DFT results

1. AgCu₂Ge [Fm-3m]: PET-OMat-S (machine-learned potential) elastic constant C11 104.1 GPa, elastic constant C12 105.0 GPa, elastic constant C44 24.08 GPa